Computed values

Compound & Symmetry & Case & Method & Remark & Result \\
\hline
Pd2B & Pnnm & Al_B, substitution level 1/8 & r2SCAN & - & average DOS within approximately ±0.4 eV of the Fermi level 0.259 states/eV per atom \\
BeAg2SnS4 & I-42m & (100) face, 7.9 Å thick film & HISS & doubtful: it includes the strain energy of another functional's geometry & surface energy per unit area 0.82 J m⁻² \\
Ru4IrNiAl4 & P4mm & (110) face, 4.1 Å thick film & HSE06 & doubtful: it includes the strain energy of another functional's geometry & surface energy per unit area 2.43 J m⁻² \\
Ta3Mo5 & I4mm & (100) surface, 9.0 Å film & PET-OMAD-S (machine-learned potential) & - & surface energy per unit area 2.95 J m⁻² \\